DFT results

- Ta/Os(0001) (single adatom, B step, triangular microfacet): transition-state theory on r2SCAN+rVV10 (remark: this method missed its lab check on barriers) rate constant k(25 °C) per path for hops along the step's lower edge 0.00020 s⁻¹, rate constant k(100 °C) per path for hops along the step's lower edge 0.33 s⁻¹, rate constant k(250 °C) per path for hops along the step's lower edge 1500 s⁻¹, rate constant k(400 °C) per path for hops along the step's lower edge 160000 s⁻¹
- a single Sb adatom at a B step (with a triangular microfacet) of Ru(0001): transition-state theory on r2SCAN+rVV10 with PBEsol's prefactor (remark: this method missed its lab check on barriers; the program warned about an electronic state; the slab's magnetism may be an artefact) rate constant k(25 °C) per path for hops along the step's lower edge 3400 s⁻¹, rate constant k(100 °C) per path for hops along the step's lower edge 190000 s⁻¹, rate constant k(250 °C) per path for hops along the step's lower edge 1.8e+07 s⁻¹, rate constant k(400 °C) per path for hops along the step's lower edge 2.3e+08 s⁻¹
- single Mn adatom at an A step (with a square microfacet) of Ni(111): transition-state theory on RPBE (remark: the same calculation in r2SCAN+rVV10 missed its lab check on barriers) rate constant k(25 °C) per path for hops along the step's lower edge 2e+08 s⁻¹, rate constant k(100 °C) per path for hops along the step's lower edge 1.4e+09 s⁻¹, rate constant k(250 °C) per path for hops along the step's lower edge 1.3e+10 s⁻¹, rate constant k(400 °C) per path for hops along the step's lower edge 4.4e+10 s⁻¹
- single Co adatom at an A step (with a square microfacet) of Zr(0001): transition-state theory on r2SCAN+rVV10 with PBEsol's prefactor (remark: this method missed its lab check on barriers; functionals disagree on its spin; the slab's magnetism may be an artefact) rate constant k(25 °C) per path for hops along the step's lower edge 0.035 s⁻¹, rate constant k(100 °C) per path for hops along the step's lower edge 24 s⁻¹, rate constant k(250 °C) per path for hops along the step's lower edge 39000 s⁻¹, rate constant k(400 °C) per path for hops along the step's lower edge 2.4e+06 s⁻¹
- lone aluminum adatom at a B step on Al(111) whose edge has germanium in every second site: transition-state theory on r2SCAN+rVV10 (remark: this method missed its lab check on barriers; the adatom is metastable, as it's lower once it enters or rearranges the surface; the added element's arrangement is assumed) rate constant k(25 °C) per path for hops along the step's lower edge 2.1e+07 s⁻¹, rate constant k(100 °C) per path for hops along the step's lower edge 2.3e+08 s⁻¹, rate constant k(250 °C) per path for hops along the step's lower edge 3.5e+09 s⁻¹, rate constant k(400 °C) per path for hops along the step's lower edge 1.6e+10 s⁻¹
- a single Ta adatom at a close-packed step of Cu(100): transition-state theory on RPBE with r2SCAN+rVV10's prefactor (remark: the same calculation in r2SCAN+rVV10 missed its lab check on barriers; the adatom is metastable, as it's lower once it enters or rearranges the surface; functionals disagree on its spin) rate constant k(25 °C) per path for hops along the step's lower edge 620000 s⁻¹, rate constant k(100 °C) per path for hops along the step's lower edge 1.3e+07 s⁻¹, rate constant k(250 °C) per path for hops along the step's lower edge 4e+08 s⁻¹, rate constant k(400 °C) per path for hops along the step's lower edge 2.7e+09 s⁻¹
- single Hf adatom at an A step (with a square microfacet) of Ti(0001): transition-state theory on r2SCAN+rVV10 with PBEsol's prefactor (remark: this method missed its lab check on barriers) rate constant k(25 °C) per path for hops along the step's lower edge 21 s⁻¹, rate constant k(100 °C) per path for hops along the step's lower edge 3300 s⁻¹, rate constant k(250 °C) per path for hops along the step's lower edge 1.1e+06 s⁻¹, rate constant k(400 °C) per path for hops along the step's lower edge 2.6e+07 s⁻¹
- single W adatom at an A step (with a square microfacet) of Pd(111): transition-state theory on RPBE with PBEsol's prefactor (remark: the same calculation in r2SCAN+rVV10 missed its lab check on barriers; the adatom is metastable, as it's lower once it enters or rearranges the surface; the slab's magnetism may be an artefact) rate constant k(25 °C) per path for hops along the step's lower edge 0.00072 s⁻¹, rate constant k(100 °C) per path for hops along the step's lower edge 1.0 s⁻¹, rate constant k(250 °C) per path for hops along the step's lower edge 4000 s⁻¹, rate constant k(400 °C) per path for hops along the step's lower edge 390000 s⁻¹